{"formula": "the reaction H2* → 2 H* on Ru(10-11)", "xc": "harmonic transition-state theory on optB88-vdW//rev-vdW-DF2", "remark": "the same calculation in rev-vdW-DF2 missed its lab check on barriers; it probably has a faster way to split", "log10 of the forward rate constant in s⁻¹ at 200 °C": 12.9, "log10 of the forward rate constant in s⁻¹ at 300 °C": 12.9, "log10 of the forward rate constant in s⁻¹ at 400 °C": 12.9, "lg(k_rev/s⁻¹) at 300 °C, site-normalised, unit coverages": 7.1, "log₁₀ of the surface reaction probability per collision from the gas phase at 300 °C": 0.0}
{"formula": "reaction CoCp(CO)* → Co(CO)* + (Cp)* on Co/Si-terminated CoSi(100)", "xc": "harmonic transition-state theory on r²SCAN+rVV10//rev-vdW-DF2", "remark": "the same calculation in rev-vdW-DF2 missed its lab check on barriers; the slab's lower magnetic state isn't used", "log10 of the forward rate constant in s⁻¹ at 200 °C": -1.1, "log10 of the forward rate constant in s⁻¹ at 300 °C": 1.5, "log10 of the forward rate constant in s⁻¹ at 400 °C": 3.3}